1. ferroelectric orthorhombic HfO2, lanthanum at the hafnium position, charge 0, spin 1/2, about C1 symmetry, nucleus: O with 1 O at 2.08 Å and 4 Hf at 2.19 to 2.32 Å, 2.08 Å from the atom with the most spin: HSE06 (remark: a lower, rearranged state exists; the electron may be partly the host's own) principal ¹⁷O hyperfine value (smallest in size) -5.97 MHz, principal ¹⁷O hyperfine value (middle in size) -6.37 MHz, principal ¹⁷O hyperfine value (largest in size) -200 MHz, core-polarization part of the isotropic ¹⁷O hyperfine coupling 55.3 MHz